[DFT-PBEsol] Zr2Ni7 (C2/m), (001) surface plane, 6.0 Å film: surface formation energy = 2.48 J m⁻²